Calculated properties

Al4 Mg1 Pd5 (No. 123), (101) surface, 8.9 Å thick | DFT-PBEsol | DOS within ~0.2 eV of EF 0.404 states/eV per atom
Ge1 Si3 V1 W1 (No. 99), (110) surface, 9.0 Å thick | r²SCAN+SOC | DOS within ~0.2 eV of EF 0.622 states/eV per atom
SrPtAuSn2, (100) film, about 9 Å thick (on the ordered crystal's own axes), with Pb for the outermost Sn | WC (remark: doubtful) | DOS within ~0.2 eV of EF 0.484 states/eV per atom
Al1 La2 Si1 (No. 26), (010) surface, 6.1 Å thick | r²SCAN+rVV10+SOC | DOS within ~0.2 eV of EF 1.119 states/eV per atom
As1 Hf1 (No. 63), (001) surface, 10.9 Å thick | DFT-HSE06 | DOS within ~0.2 eV of EF 0.307 states/eV per atom
In2 La1 Pd1, (001)-oriented film, ~11 Å thick | DFT-HSE06 | DOS within ~0.2 eV of EF 0.408 states/eV per atom
CaRh2GaGe (P4/nmm), (100) surface, 8.3 Å film | DFT (LDA) | DOS within ~0.2 eV of EF 0.467 states/eV per atom
Al2 Cu1 Ru3 (No. 164), (10-10) surface, 3.6 Å thick | r²SCAN+D3(BJ)-ATM | DOS within ~0.2 eV of EF 1.182 states/eV per atom
Au3Sn2Sb, (110) film, about 13 Å thick (on the ordered crystal's own axes), with Si for the outermost Sn | DFT-HSE06 (remark: doubtful) | DOS within ~0.2 eV of EF 0.337 states/eV per atom
B2 C1 Rh2 Th1 (No. 139), (100) surface, 7.7 Å thick | DFT-HSE06 | DOS within ~0.2 eV of EF 0.302 states/eV per atom
Al1 C2 S1 Ti4 (No. 187) | DFT-r2SCAN | DOS within ~0.2 eV of EF 0.269 states/eV per atom
Ag1 Al7 (No. 166) | SOGGA | DOS within ~0.2 eV of EF 0.380 states/eV per atom
Ag6 La1 Sr2 (No. 191), (10-10) surface, 7.1 Å thick | DFT-r2SCAN (remark: doubtful) | DOS within ~0.2 eV of EF 0.540 states/eV per atom
Fe2AlB2 (P4/mbm), (100) surface, 8.3 Å film | DFT-HSE06 | DOS within ~0.2 eV of EF 0.232 states/eV per atom | spin polarization near EF -1.77 % | highest spin magnetic moment among all atomic sites 2.215 Bohr magnetons
Mo2 Nb1 Se6 (No. 8) | DFT (LDA) | DOS within ~0.2 eV of EF 0.415 states/eV per atom
La2CrGa6 (Fm-3m), (110) surface, 6.3 Å film | DFT-PBEsol (remark: not the ground state) | DOS within ~0.2 eV of EF 0.587 states/eV per atom | spin polarization near EF 16.99 % | highest spin magnetic moment among all atomic sites 3.400 Bohr magnetons
Co1 Hf1 Si2 Zr1 (No. 119), (100) surface, 3.8 Å thick | DFT-r2SCAN | DOS within ~0.2 eV of EF 0.482 states/eV per atom | spin polarization near EF -13.90 % | highest spin magnetic moment among all atomic sites 1.017 Bohr magnetons
As1 Ta3 (No. 82), (110) surface, 14.5 Å thick | DFT-r2SCAN | DOS within ~0.2 eV of EF 0.645 states/eV per atom
Al1 Cu5, (10-10)-oriented film, t_film ≈ 8 Å, surface ∥ parent {11-20}_hex, Ag replacing the outermost Cu | DFT (LDA) | DOS within ~0.2 eV of EF 0.327 states/eV per atom
Gd1 Mg3 (No. 225) | LDA (VWN) (remark: not the ground state) | DOS within ~0.2 eV of EF 0.754 states/eV per atom | average Fermi velocity 3.833 10⁵ m/s | spin polarization near EF -31.48 % | highest spin magnetic moment among all atomic sites 6.973 Bohr magnetons
As1 Mo1 P1 (No. 36), (010) surface, 17.2 Å thick | DFT-PBEsol | DOS within ~0.2 eV of EF 0.304 states/eV per atom
F4 Li1 V1 (No. 65), (100) surface, 9.6 Å thick | DFT-PBEsol | DOS within ~0.2 eV of EF 0.681 states/eV per atom | spin polarization near EF 100 % | highest spin magnetic moment among all atomic sites 2.071 Bohr magnetons
In6 Mg1 Sn2 (No. 164), (10-10) surface, 9.0 Å thick | LDA (VWN) (remark: doubtful) | DOS within ~0.2 eV of EF 0.367 states/eV per atom
CoAl (P3m1), (11-20) surface, 8.0 Å film | DFT-HSE06 | DOS within ~0.2 eV of EF 0.228 states/eV per atom | spin polarization near EF 25.98 % | highest spin magnetic moment among all atomic sites 2.053 Bohr magnetons